Calculated properties

a-InGaZnO (In:Ga:Zn = 1:1:2), In atom (bonded to 5 O at 2.04 to 2.20 Å) (the lower in coupling of 2 such), defect-free, quenched sample 5 by LAK on r2SCAN geometries (remark: such values missed their lab check, which had only other elements; a learned potential made the glass) → C_Q(¹¹⁵In) -226 MHz
Si (silicon), nitrogen–tellurium defect pair (NSi–TeSi), charge +1, C3v symmetry, local vibrational mode: the only one, 2-fold degenerate by r²SCAN → ν_harm 673 cm^-1, harmonic vibrational frequency (64-site supercell, single k-point) 679 cm^-1, harmonic frequency ω with nitrogen-15 substituted for the defect's nitrogen-14 atom 655 cm^-1